First-principles data

* Sc2BaO4 (I41/amd, tetragonal), substitutional Pb on the Sc site, substitution level 1/8: LDA (remark: doubtful) net spin magnetic moment per cell 0.441 μB, maximum local spin moment 0.088 μB